DFT results

Q: What does r²SCAN+rVV10 give for Na3YBr6 (P21/c)?
A: The mean atomic volume is 28.6 Å³ per atom.

Q: What does DFT (r2SCAN) give for Li3Rh2Sn3 (R3m, No. 160)?
A: The mean atomic volume is 16.4 Å³ per atom.